Task: estimate the LDA result for WMo2 [#67].
Answer: electronic density of states near the Fermi level (within about 0.2 eV) 0.590 states/eV per atom

Q: What does LDA give for Li3ErBi2 [P-3m1]?
A: The electronic density of states near the Fermi level (within about 0.2 eV) is 3.091 states/eV per atom, the spin polarization around the Fermi energy is -92.94 % and the maximum atom-resolved spin moment is 2.444 Bohr magnetons.

Task: estimate the HSE06 result for aluminum diboride [#191] ([0001] axis strained uniaxially by +1%).
Answer: electronic density of states near the Fermi level (within about 0.2 eV) 0.110 states/eV per atom, ΔE vs. the undeformed cell 0.954 meV atom⁻¹ and uniaxial normal stress (compression negative) 3.624 GPa

Q: What does MN15-L give for NbCuNi6 [#65] (-3% equibiaxial strain in (001), other strain components zero)?
A: The electronic density of states near the Fermi level (within about 0.2 eV) is 0.856 states/eV per atom.

Task: estimate the WC result for CaCu2SiAs [I4mm] (on the lattice of CaPd2SiAs).
Answer: electronic density of states near the Fermi level (within about 0.2 eV) 0.235 states/eV per atom

Task: estimate the optB88-vdW result for In2B2PSb3 [#156].
Answer: electronic density of states near the Fermi level (within about 0.2 eV) 0.195 states/eV per atom

Q: What does SCAN give for VRu2Zn [#123] (-1.5% axial strain along [110] at fixed cross-section)?
A: The electronic density of states near the Fermi level (within about 0.2 eV) is 0.617 states/eV per atom and the Fermi velocity averaged over the Fermi surface is 3.791 10⁵ m/s.

Task: estimate the r²SCAN result for ScFeGa5 [#123].
Answer: electronic density of states near the Fermi level (within about 0.2 eV) 0.430 states/eV per atom

Task: estimate the PBEsol result for NiPdIn4 [#123].
Answer: electronic density of states near the Fermi level (within about 0.2 eV) 0.444 states/eV per atom

Q: What does LDA give for Ta5W [#164] (P = 8 GPa)?
A: The electronic density of states near the Fermi level (within about 0.2 eV) is 1.011 states/eV per atom.

Q: What does rVV10 give for TiF [R-3m] (-1% biaxial strain in the (0001) plane)?
A: The electronic density of states near the Fermi level (within about 0.2 eV) is 0.350 states/eV per atom, the Fermi velocity averaged over the Fermi surface is 1.679 10⁵ m/s, the ΔE vs. the undeformed cell is 2.108 meV atom⁻¹ and the mean in-plane stress (negative in compression) is -2.542 GPa.

Q: What does PBEsol give for AgZrZn2 [#38]?
A: The electronic density of states near the Fermi level (within about 0.2 eV) is 0.499 states/eV per atom, the Fermi velocity averaged over the Fermi surface is 4.925 10⁵ m/s, the Voigt–Reuss–Hill shear modulus is 44.44 GPa, the polycrystalline Young's modulus (Hill) is 117.4 GPa, the directionally averaged bare plasma frequency is 4.665 eV and the directionally averaged resistivity–mean free path product is 12.65 10⁻¹⁶ Ω m².

Q: What does r²SCAN give for orthorhombic tungsten phosphide ([100] axis strained uniaxially by +2%)?
A: The electronic density of states near the Fermi level (within about 0.2 eV) is 0.386 states/eV per atom, the ΔE vs. the undeformed cell is 4.155 meV atom⁻¹ and the uniaxial normal stress (compression negative) is 4.459 GPa.

Task: estimate the r²SCAN+rVV10 result for HfTiGe [#139].
Answer: electronic density of states near the Fermi level (within about 0.2 eV) 0.839 states/eV per atom

Q: What does r²SCAN give for WRu2Ni [#123] ([001] axis strained uniaxially by +1%)?
A: The electronic density of states near the Fermi level (within about 0.2 eV) is 0.531 states/eV per atom, the Fermi velocity averaged over the Fermi surface is 4.968 10⁵ m/s, the ΔE vs. the undeformed cell is 0.999 meV atom⁻¹ and the uniaxial normal stress (compression negative) is 2.382 GPa.

Task: estimate the r²SCAN+rVV10 result for TaIr3 [#194].
Answer: electronic density of states near the Fermi level (within about 0.2 eV) 0.329 states/eV per atom

Task: estimate the PBEsol result for TaVWRu [#99] ([110] axis strained uniaxially by -3%).
Answer: electronic density of states near the Fermi level (within about 0.2 eV) 0.513 states/eV per atom, Fermi velocity averaged over the Fermi surface 3.412 10⁵ m/s, ΔE vs. the undeformed cell 11.73 meV atom⁻¹ and uniaxial normal stress (compression negative) -8.248 GPa

Q: What does rev-vdW-DF2 give for Zr3N [#182]?
A: The electronic density of states near the Fermi level (within about 0.2 eV) is 0.700 states/eV per atom.

Q: What does rev-vdW-DF2 give for tetragonal dimolybdenum nitride?
A: The electronic density of states near the Fermi level (within about 0.2 eV) is 0.700 states/eV per atom.

Q: What does r²SCAN+rVV10+SOC give for Pb2Zn2BiSbF2 [P4mm]?
A: The electronic density of states near the Fermi level (within about 0.2 eV) is 0.271 states/eV per atom.

Task: estimate the PBEsol result for HfAgGa [P-6m2].
Answer: electronic density of states near the Fermi level (within about 0.2 eV) 0.552 states/eV per atom and Fermi velocity averaged over the Fermi surface 4.619 10⁵ m/s

Task: estimate the HSE06 result for BAl2PAs2 [#71].
Answer: electronic density of states near the Fermi level (within about 0.2 eV) 0.293 states/eV per atom

Q: What does HSE06 give for Mo2NiRh [#25] (fixed Mo2IrRh cell)?
A: The electronic density of states near the Fermi level (within about 0.2 eV) is 0.625 states/eV per atom and the Fermi velocity averaged over the Fermi surface is 4.736 10⁵ m/s.

Task: estimate the r²SCAN result for indium(I) selenide [#164] ((11-20)-plane biaxial strain: -0.5%).
Answer: electronic density of states near the Fermi level (within about 0.2 eV) 0.289 states/eV per atom, Fermi velocity averaged over the Fermi surface 8.486 10⁵ m/s, ΔE vs. the undeformed cell 0.275 meV atom⁻¹ and mean in-plane stress (negative in compression) -0.330 GPa

Q: What does rSCAN give for Ta2WMo [#225] (remark: doubtful)?
A: The electronic density of states near the Fermi level (within about 0.2 eV) is 0.717 states/eV per atom and the Fermi velocity averaged over the Fermi surface is 6.716 10⁵ m/s.

Task: estimate the TM result for FeNi2Cu [#123] (fixed FePd2Cu cell).
Answer: electronic density of states near the Fermi level (within about 0.2 eV) 0.902 states/eV per atom, Fermi velocity averaged over the Fermi surface 3.346 10⁵ m/s, spin polarization around the Fermi energy -60.16 % and maximum atom-resolved spin moment 2.982 Bohr magnetons

Task: estimate the PBEsol result for Ag3Pt5 [#38] (fixed Ag3Au5 cell).
Answer: electronic density of states near the Fermi level (within about 0.2 eV) 0.836 states/eV per atom

Task: estimate the PBEsol result for TiNiSi4 [R-3m].
Answer: electronic density of states near the Fermi level (within about 0.2 eV) 0.354 states/eV per atom, Voigt–Reuss–Hill shear modulus 80.80 GPa, polycrystalline Young's modulus (Hill) 203.7 GPa, elastic stiffness coefficient c11 229.5 GPa, elastic stiffness coefficient c12 112.0 GPa and elastic stiffness coefficient c13 73.46 GPa

Q: What does vdW-DF3-opt2 give for Pd2Cu2InSn [#107] ((110)-plane biaxial strain: +0.8%)?
A: The electronic density of states near the Fermi level (within about 0.2 eV) is 0.397 states/eV per atom.

Q: What does HSE06 give for Ta5Cr [C2/m] (-2% uniaxial strain along [001])?
A: The electronic density of states near the Fermi level (within about 0.2 eV) is 0.873 states/eV per atom, the ΔE vs. the undeformed cell is 4.035 meV atom⁻¹ and the uniaxial normal stress (compression negative) is -3.582 GPa.

Task: estimate the PBEsol result for CoNiP [#129].
Answer: electronic density of states near the Fermi level (within about 0.2 eV) 0.245 states/eV per atom, Voigt–Reuss–Hill shear modulus 80.61 GPa, polycrystalline Young's modulus (Hill) 216.2 GPa, elastic stiffness coefficient c11 330.6 GPa, elastic stiffness coefficient c12 161.2 GPa and elastic stiffness coefficient c13 154.9 GPa

Q: What does HSE06 give for C15 ZrCr2?
A: The electronic density of states near the Fermi level (within about 0.2 eV) is 0.414 states/eV per atom.